rev-vdW-DF2 run on MoCl* + * → Mo* + Cl* on Mo(111), with * a surface site (remark: this method puts whole depositions too far uphill) finished: reaction energy at infinite separation of the adsorbed species = 0.15 eV
optB88-vdW//rev-vdW-DF2 run on reaction Ru(tmm)(CO)3* + O* → Ru(CH2C(CH)CH2)(CO)3* + OH* on Ru(10-15), tmm: trimethylenemethane (remark: this method puts whole depositions too far uphill) finished: reaction energy at infinite separation of the adsorbed species = -0.24 eV
r2SCAN+rVV10 run on H-terminated Si(111) with one H per top-layer Si atom, etch step (*Si)SiF3 + F(g) → *Si• + SiF4(g) (F• breaking the last Si-Si back bond; once the site has reacted with 2 HF), 1.15 nm² slab cell (remark: not checked against measurements) finished: net reaction energy including product desorption, relative to the separated reactants = -4.59 eV
rev-vdW-DF2//r2SCAN+rVV10 run on W (110), bare, reaction Mo(CO)6 → Mo(CO)5* + CO* at a full inhibitor layer of benzaldehyde (bound by benzaldehyde → C7H5O* + ½ H2; 2.0 per nm²), in-plane cell area 1.48 nm² (remark: not checked against measurements) finished: reaction energy before product desorption, relative to the separated reactants = -1.31 eV
r2SCAN+rVV10//rev-vdW-DF2 run on CHCC(ads) → CH(ads) + C2(ads) on mixed-terminated (Al/Co) CoAl(110) (remark: not checked against measurements; the program warned about an electronic state; the slab's lower magnetic state isn't used) finished: reaction energy at infinite separation of the adsorbed species = -0.04 eV
r2SCAN+rVV10//rev-vdW-DF2 run on reaction Rh(CH2CHCH2)3* + O* → Rh(CH2CHCH2)2* + CH2CH(CH2)O* on the Rh(211) surface (remark: this method puts whole depositions too far uphill; the slab's lower magnetic state isn't used) finished: reaction energy at infinite separation of the adsorbed species = 0.06 eV
rev-vdW-DF2//r2SCAN+rVV10 run on Cu (111), bare, reaction Hf(NEtMe)4 → C12H31HfN4* + H* (by C-H scission; Hf(NEtMe)4 = tetrakis(ethylmethylamido)hafnium) at a full inhibitor layer of ethanol (bound by EtOH → C2H5O* + ½ H2; 4.7 per nm²), less one molecule per cell,, in-plane cell area 1.48 nm² (remark: not checked against measurements; a product has no bond to the surface, and might desorb) finished: reaction energy before product desorption, relative to the separated reactants = 0.30 eV
optB88-vdW//r2SCAN+rVV10 run on amorphous SiO2 with 4.1×10¹⁴ OH/cm², reaction O-[C4H12NSi]* + Hf(NEtMe)4 → O-Hf(NEtMe)3* + [C4H12NSi]NEtMe (Hf(NEtMe)4 = tetrakis(ethylmethylamido)hafnium) at a full inhibitor layer of bis(dimethylamino)dimethylsilane (bound by SiMe2(NMe2)2 + H* → SiC4H12N* + C2H7N; 2.1 per nm²), in-plane cell area 1.45 nm² (remark: not checked against measurements; one patch of a glass that a learned potential made; the separated products may be too high; the slab has a lower form) finished: energy of the separated products relative to the separated reactants = -0.27 eV
RPBE//rev-vdW-DF2 run on splitting of chemisorbed HCO into adsorbed CH and an oxygen adatom on Si-terminated C54-type TiSi2(111) (remark: not checked against measurements) finished: reaction energy at infinite separation of the adsorbed species = -1.24 eV
optB88-vdW//rev-vdW-DF2 run on splitting of Ti(C2H4)F3* into TiF3* and C2H4* on the Al3Ti(110) surface with aluminum as the outermost layer (remark: this method puts whole depositions too far uphill) finished: reaction energy at infinite separation of the adsorbed species = 0.70 eV
optB88-vdW//rev-vdW-DF2 run on dissociation of adsorbed Si3H8 into SiH3SiH2SiH2* and H* on Si-terminated NiSi2(111) (remark: not checked against measurements) finished: reaction energy at infinite separation of the adsorbed species = -0.70 eV
rev-vdW-DF2 run on the reaction SiI2CH3* → CH3* + SiI2* on Si-terminated ZrSi2(021) (axes c < a < b) (remark: not checked against measurements) finished: reaction energy at infinite separation of the adsorbed species = -0.34 eV
r2SCAN+rVV10//rev-vdW-DF2 run on the reaction Mo(NH)I4* → Mo(HI)NI3* on Mo/N-terminated β-Mo2N(001) (remark: this method puts whole depositions too far uphill; a pose with a barely broken bond is lower; close to its periodic image, so may depend on the cell's size; a bond is so stretched that an adsorbate may be little more than its pieces) finished: reaction energy at infinite separation of the adsorbed species = 1.92 eV